| formula | space group | system | method | remark | result |
|---|---|---|---|---|---|
| CuIn2AsSe2 | #119 | -1.5% biaxial strain in the (001) plane | DFT (r2SCAN) | without LO-TO splitting | highest-frequency Γ mode without LO–TO splitting 227 cm⁻¹ |
| MoRuNi2 | #119 | - | MACE-MPA-0 (machine-learned potential) | - | E_f -0.03 eV per atom |
| Ti6O | #162 | +1% uniaxial strain along [11-20] | hybrid DFT (HSE06) | without LO-TO splitting | highest-frequency Γ mode without LO–TO splitting 509 cm⁻¹ |
| MgThI2Br4 | C2/m | - | r²SCAN+D3(BJ) | - | mean bond length at the I site for 2-fold coordination 3.008 Å; mean bond length at the Br site for 2-fold coordination 2.774 Å |
| InGa3PSb2As | Pmm2 | - | hybrid DFT (HSE06) | - | lowest optical-branch frequency at the BZ center (negative for an imaginary mode) 57.78 cm⁻¹ |
| KAg2SbCl6 | #148 | - | DFT (r2SCAN) | - | average electron effective mass 1.04 m_0 |
| NaFeI4 | #82 | - | DFT-PBEsol | not the ground state; without LO-TO splitting | highest-frequency Γ mode without LO–TO splitting 239 cm⁻¹ |
| ZrPtZn2 | #216 | - | PET-OMAD-S (machine-learned potential) | - | lowest optical-branch frequency at the BZ center (negative for an imaginary mode) 107.9 cm⁻¹ |